DFT results

crystal	space group	method	result
In4Ir2Y3	#174	HISS	density of states within about 0.4 eV of the Fermi energy 0.426 states/eV per atom; G_Hill 41.04 GPa; VRH Young's modulus 107.9 GPa; elastic constant C11 152.2 GPa; elastic constant C12 56.89 GPa; elastic constant C13 87.51 GPa
L12 Ni3Sn	Pm-3m	HSE12	density of states within about 0.4 eV of the Fermi energy 0.421 states/eV per atom